compound & space group & system & theory & remark & result \\
\hline
stack of two identically oriented WS2 monolayers gliding from the AbA BcB to the AbA CaC arrangement & - & biaxial strain of +4%, stacking sequence read from the bottom up, capital letters denote anions & r2SCAN+rVV10 & not checked against measurements & energy of a shear domain wall (Frenkel-Kontorova model) 0.892 eV/nm; energy of a tensile domain wall (Frenkel-Kontorova model) 1.437 eV/nm; width of a tensile domain wall (Frenkel-Kontorova model) 6.30 nm \\
(2×1)-reconstructed silicon (100) surface with one chlorine atom bonded to each dimer atom & - & recoil ejection of SiCl from the surface, outward momentum normal to the surface imparted to the entire SiCl moiety, attached via 3 Si–Si bonds with its Si lying 1.94 Å beneath the topmost atom, 1.18 nm² simulation cell, 0 K & DFT (r2SCAN) & - & mean length of its Si-Si bonds to the surface (before the kick) 2.38 Å; Si-Cl bond length within the group (before the kick) 2.06 Å; total Bader charge of the group (before the kick) -0.06 e \\
reaction Ru(Cp)* → Ru* + (Cp)* on Al-terminated RuAl(100) & - & - & optB88-vdW//rev-vdW-DF2 & this method puts whole depositions too far uphill & reaction energy (each species adsorbed separately) 1.34 eV \\
gaseous CHF3 & - & - & ωB97X-D3(BJ) & - & dipole moment 1.66 D \\
NH2⁻ formation from gaseous Al(NH2)3 by electron-induced ion-pair dissociation, leaving Al(NH2)2⁺ & - & - & CCSD(T)//ωB97X-D3(BJ) & not checked against measurements & thermochemical threshold energy at 0 K 10.53 eV \\
formation of the Cl⁺ fragment ion from gaseous MoCl(CO)4⁺ by neutral loss of Mo(CO)4 & - & - & ωB97M-V//ωB97X-D3(BJ) & not checked against measurements; a ground state's spin is unsure & dissociation energy at 0 K 8.31 eV \\
cubic SiC (3C, F-43m) doped with 4.5×10²⁰ cm⁻³ Bi (0.926% of the C sites) & - & neutral dopants arranged periodically, fixed undoped r2SCAN cell, without spin-orbit interaction & LAK on r2SCAN geometries & not checked against measurements; the Fermi level is uncertain & Fermi level above the conduction band edge 0.179 eV \\
gas-phase reaction [BaH2]2 → 2 BaH2 & - & - & a collision-limit estimate on PBE0-D3(BJ) & not checked against measurements & log10 of an upper bound on the high-pressure rate constant in s⁻¹ (200 °C) -7.1; log10 of an upper bound on the high-pressure rate constant in s⁻¹ (300 °C) -2.6; log10 of an upper bound on the high-pressure rate constant in s⁻¹ (400 °C) 0.5 \\
reaction Mo((CH3)3CN)2(N(CH3)2)2* → Mo((CH3)3CN)2(CH3NCH2)(N(CH3)2)* + H* on Mo(110) precovered with 3.4 N(CH3)2 per nm² & - & surface cell area 1.75 nm² & RPBE//rev-vdW-DF2 & the layer rearranges into a higher form than its reference, and a lower one may exist & energy of the transition state relative to the gas-phase reactant 6.66 eV \\
bixbyite In2O3 & Ia-3 & Ca on In's site, C2-symmetric In site, charge -1 & DFT (PBEsol) & - & on-site force constant of Ca (softest direction) 8.6 eV/Å²; on-site force constant of Ca (intermediate direction) 11.1 eV/Å²; on-site force constant of Ca (stiffest direction) 12.7 eV/Å² \\
otherwise H-covered Si(001)-2×1 & - & reaction Ge2H6(g) → GeH3* + GeH3* (dissociative adsorption; GeH3 goes to the Si atom and GeH3 to the C atom) at the two atoms of one dimer (bare Si and bare C), 2.36 nm² cell & r2SCAN+rVV10 & not checked against measurements; other bonds change too; the product isn't quite the equation's & reaction energy (from the separated reactants to the product) -0.95 eV \\
aqueous cleavage of the Si-O bond of Si(OH)F2-OSiH3 (a cluster model of SiO2) by water (helped by acetic acid) & - & explicit solvation by 3 further H2O, 1 mol dm⁻³ etchant, by an associative mechanism & LC-ωPBE-D3(BJ)/SMD//B3LYP-D4 & this method missed its lab check; in ωB97M-V/SMD it lies below a neighboring minimum, so is no barrier from that side & Gibbs energy of the fourth transition state relative to the separated reactants (Si-O breaks, 25 °C) 38.3 kJ/mol \\
Si0.5Ge0.5(100)-(2×1), with one H on each dimer atom versus amorphous SiO2 with 4.1 OH per nm² & - & initial uptake of methylsilane with no inhibitor, precursor gas at 10 Pa & transition-state theory on r2SCAN+rVV10 (no better than guessing on published processes) & this method missed its lab check on sticking probabilities; first steps on ideal surfaces, not a film's selectivity; one patch of a glass that a learned potential made; the slab has a lower form; this approach missed its lab check on selectivity & log10 of the uptake rate on H-terminated SiGe over that on SiO2 (400 °C) -4.4; log10 of the uptake rate on H-terminated SiGe over that on SiO2 (500 °C) -3.8; log10 of the uptake rate on H-terminated SiGe over that on SiO2 (600 °C) -3.3 \\
H2 dissociation (H2* → 2 H*) on Ru(0001) with 2.5 preadsorbed acac ligands per nm² & - & 1.59 nm² cell, acac: acetylacetonate & r2SCAN+rVV10//rev-vdW-DF2 & the same calculation in rev-vdW-DF2 missed its lab check on clean surfaces' barriers & activation barrier from the adsorbed reactant 0.01 eV; reverse activation barrier from the separately adsorbed products 0.73 eV; energy of the transition state relative to the gas-phase reactant -0.56 eV \\
gaseous ZrFCl & - & name: chlorofluorozirconium & ωB97M-V//ωB97X-D3(BJ) & not a one-electron transition, so may not be a spectrum's first strong band & vertical ionization energy 7.29 eV \\
Ge(100)-2×1 with both atoms of every dimer capped by a single H & - & reaction Ge-H* + Hf(NEtMe)4 → Ge-Hf(NEtMe)3* + HNEtMe (ligand exchange on a hydrogen-ended surface), 1.28 nm² surface cell & rev-vdW-DF2//r2SCAN+rVV10 & not checked against measurements; a lower path may exist & activation barrier (from the adsorbed state) 0.26 eV; transition-state energy (relative to the separated reactants) -0.50 eV; reverse barrier (from the adsorbed products) 0.36 eV; overall barrier (largest rise from any state to a later one, desorption included) 0.35 eV \\